Q: What does PBEsol give for bismuth antimonate (Cm)?
A: The lowest optical phonon at the zone centre (negative if imaginary) is 96.79 cm⁻¹, the mean electronic relative permittivity is 5.015 and the long-wavelength refractive index (mean over directions) is 2.239.

Task: estimate the HSE06 result for Sr2CAs2ClBr (Cm) (-1.5% [010] uniaxial strain).
Answer: longest distance from C to its first shell of neighbours 1.749 Å and mean transverse strain 0.512 %

Q: What does MACE-MPA-0 (machine-learned potential) give for LiInO2 (I-42d)?
A: The bulk modulus is 61 GPa.

Q: What does HSE06 give for CuAgZnSiSTe3 (P1) (+1.6% biaxial strain in the (001) plane)?
A: The theoretical band gap is 1.08 eV.

Task: estimate the HSE06 result for ordered Sr0.8Ba0.2O (I4/mmm).
Answer: theoretical smallest direct gap 3.697 eV

Q: What does PBE0 give for Sr2SeH2 (I4/mmm) (shear strain of +2.25% between the [110] and [001] directions)?
A: The theoretical smallest direct gap is 3.963 eV.

Task: estimate the RPA@r2SCAN result for BaCaBO3F (P-6).
Answer: formation energy -3.31 eV per atom

Q: What does PBEsol give for Y2Pt3PdSi2 (yttrium platinum palladium silicide) (P3m1)?
A: The lowest optical phonon at the zone centre (negative if imaginary) is 70.94 cm⁻¹, the resistivity from phonons at 300 K (in the basal plane) is 15.01 μΩ cm, the resistivity from phonons at 300 K (along c) is 51.47 μΩ cm, the electron-phonon coupling constant λ is 0.366 and the electrons' mean free path at 300 K is 7.704 nm.